First-principles data

RPBE on rescaled rev-vdW-DF2 geometries predicts that the outward C diffusion step at the NiAl(110) surface terminated by Al and Ni (1.4 C atoms/nm², from its most stable site 2.15 to 4.3 Å deep to that up to 2.15 Å deep) (remark: not checked against measurements; a whole plane shifted sideways, so it may depend on the slab's size) has an overall barrier (without zero-point energy) of 0.13 eV.